compound  space group  system  functional  remark  electron affinity (EA) [eV]
Ba1 S1 Se1  No. 9  (0 1 0) slab, 4.9 Å film  DFT (PBE)  -  3.60
O4 Pb3 Sn1  -  nanosheet  DFT (PBEsol)  doubtful  2.58
Na2Be2O3  P21/c  (001) surface, 4.9 Å film  HSE06@PBE  -  1.53
Se1 Te1 Zr1  No. 160  nanosheet, 2 layers  DFT (PBE)  -  5.21
Bi1 Sb1 Te3  -  nanosheet  DFT (LDA)  -  4.77
GeCrTe3  -  sheet  DFT (PBEsol)  -  4.69
Ge1 Li2 O4 Zn1  No. 12  (0 1 0) slab, 5.8 Å film  HSE06@PBE  -  3.21
HfTiO4  P21212  (010) surface, 5.1 Å film  DFT (PBEsol)  -  3.77